Simulation summary

HfZrO4 (Pc), interstitial H next to interstitial H, polar orthorhombic phase, Hf and Zr in alternate (001) planes, charge -1, spin 1/2, about C1 symmetry, nucleus: Hf with 7 O at 2.06 to 2.24 Å, 6.36 Å from the atom with the most spin, mean of 2 alike / HSE06 (remark: this charge is never the stable one) / spin-up minus spin-down electron count in the atom's Voronoi cell: 0.008 electrons / d-projected spin magnetization within the atom's PAW sphere: 0.006 electrons
the aqueous cleavage of the Ga-O bond of Ga(OH)F(H2O)-OGa(OH)2(H2O) (a cluster model of Ga2O3) by HF2⁻, 3 further explicit waters, etchant at 1 mol/L, a path on which the metal first binds the new group / PBE0-D3(BJ)/SMD//B3LYP-D4 (remark: this method missed its lab check; the metal has fewer neighbors than in many solids, so may react far more easily than its film; the metal may hold too few waters; ωB97M-V's barriers on metals are below measured ones; forms with a further bridge, which can be much lower, were left out) / free energy of activation ΔG_act (25 °C, max. rise from reactants or any prior minimum): 31.4 kJ mol⁻¹ / lg(k/s⁻¹) per bond from Eyring theory at 25 °C and c(etchant) = 1 mol/L: 7.3
diamond cubic Si (Fd-3m), interstitial C next to interstitial O, net spin 1 μB at charge +1 and 0 μB at charge 0 / HISS (remark: such barriers missed their lab check, and real ones can be far lower) / classical activation energy for electron capture at charge +1, from the CC diagram: 1.02 eV / E_b (Marcus), electron capture, q = +1: 0.96 eV / classical activation energy for hole capture at charge 0, from the CC diagram: 0.49 eV / non-radiative hole-capture barrier by Marcus theory, starting from charge state 0: 0.37 eV
F adatom on freestanding monolayer 1T-ZrS2 / HSE06 (remark: depends on the cell's size; not checked against measurements) / formation energy for charge state q = 0, with F2 gas as the source: -1.24 eV